Computed values

Within optB86b-vdW on r²SCAN geometries, Zn diffusing by the vacancy mechanism in orthorhombic IrSi (iridium monosilicide) [Pnma] (Si-substitutional, in a pair with V_Si, axes chosen so that c > a > b) (remark: the same calculation in r2SCAN missed its lab check) is found to have an E_a for diffusion at constant c_v of 0.77 eV.

Ir diffusing by the vacancy mechanism in cubic ZrN (zirconium nitride) [Fm3̄m] (substitutional on the Zr site, paired with V_Zr) was studied in r2SCAN meta-GGA (remark: this method missed its lab check), where its E_a for diffusion at constant c_v equals 2.52 eV.

Ag diffusing by the vacancy mechanism in orthorhombic TiSi (titanium monosilicide) [Pnma] (on the Ti site, paired with a V_Ti, axes b < c < a) was studied in r2SCAN meta-GGA (remark: this method missed its lab check), where its E_a for diffusion at constant c_v equals 2.86 eV.

K diffusing by the vacancy mechanism in cubic Ni₃Si (trinickel silicide) [Pm3̄m] (substitutional on the Ni site, paired with V_Ni) was studied in RPBE on r²SCAN geometries (remark: the same calculation in r2SCAN missed its lab check), where its E_a for diffusion at constant c_v equals 0.44 eV.

Pt migration by the vacancy mechanism in NbN [P-6m2] (on Nb's site, paired with a vacancy of Nb) was studied in optB86b-vdW on r²SCAN geometries (remark: the same calculation in r2SCAN missed its lab check), where its E_a for diffusion at constant c_v equals 2.20 eV.

Pt diffusing by the vacancy mechanism in trigonal W₂C (ditungsten carbide) [P3̄1m] (substitutional on the W site, paired with V_W) was studied in PBEsol on r²SCAN geometries (remark: the same calculation in r2SCAN missed its lab check), where its E_a for diffusion at constant c_v equals 2.62 eV.

Rh diffusing by the vacancy mechanism in hexagonal Ti₂AlC [P6₃/mmc] (substitutional on the Al site, paired with V_Al) was studied in optB86b-vdW on r²SCAN geometries (remark: the same calculation in r2SCAN missed its lab check), where its E_a for diffusion at constant c_v equals 0.62 eV.

Fe diffusing by the vacancy mechanism in cubic HfN (hafnium nitride) [Fm3̄m] (substitutional on the Hf site, paired with V_Hf) was studied in optB86b-vdW on r²SCAN geometries (remark: the same calculation in r2SCAN missed its lab check), where its E_a for diffusion at constant c_v equals 3.07 eV.

Within r2SCAN meta-GGA, Cu diffusing by the vacancy mechanism in cubic PtAl₂ (platinum dialuminide) [Fm3̄m] (substitutional on the Al site, paired with V_Al) (remark: this method missed its lab check) is found to have an E_a for diffusion at constant c_v of 0.95 eV.

Within r2SCAN meta-GGA, Sb diffusing by the vacancy mechanism in hexagonal Ti₅Si₃ (pentatitanium trisilicide) [P6₃/mcm] (starting from Sb_Ti + V_Ti, lowest-energy pair with Sb moved to the Si site) (remark: this method missed its lab check; an upper bound) is found to have an E_a for diffusion at constant c_v of 1.95 eV.

Cd diffusing by the vacancy mechanism in cubic ZrC (zirconium carbide) [Fm3̄m] (substitutional on the C site, paired with V_C) was studied in PBEsol on r²SCAN geometries (remark: the same calculation in r2SCAN missed its lab check), where its E_a for diffusion at constant c_v equals 3.15 eV.

Zn diffusing by the vacancy mechanism in hexagonal Ti₃SiC₂ (titanium silicon carbide) [P6₃/mmc] (substitutional on the Si site, paired with V_Si) was studied in RPBE on r²SCAN geometries (remark: the same calculation in r2SCAN missed its lab check), where its E_a for diffusion at constant c_v equals 0.80 eV.